orthorhombic Rb2S5(001) covered by cubic K2SnCl6(110) was studied in r2SCAN+rVV10, where its interfacial work of separation equals 0.162 J/m^2, its shortest interatomic distance across the interface equals 3.18 Å and its interfacial dipole energy equals 0.0746 eV.

tetragonal Rb2CaH4(001) covered by tetragonal Sr4P2O(001) was studied in r2SCAN+rVV10, where its interfacial work of separation equals 0.431 J/m^2, its shortest interatomic distance across the interface equals 2.49 Å and its interfacial dipole energy equals 1.25 eV.

an InAsP (68.75% P)/In0.625Al0.25Ga0.125As0.875P0.125 heterostructure, pseudomorphic on InP(001) was studied in HSE06 + spin-orbit coupling, where its band offset CBM(In0.625Al0.25Ga0.125As0.875P0.125) − CBM(InAs0.3125P0.6875) equals 0.0988 eV, its band offset VBM(InAs0.3125P0.6875) − VBM(In0.625Al0.25Ga0.125As0.875P0.125) equals -0.0607 eV, its calculated band gap Eg of InAs0.3125P0.6875 equals 1.02 eV and its calculated band gap Eg of In0.625Al0.25Ga0.125As0.875P0.125 equals 1.06 eV.

Within r2SCAN+rVV10 with HSE06 band edges, scheelite-type SrZnF4(101) grown on tetragonal CuGaSe2(101) is found to have a band offset VBM(SrZnF4) − VBM(CuGaSe2) of -4.14 eV and a band offset CBM(SrZnF4) − CBM(CuGaSe2) of 2.15 eV.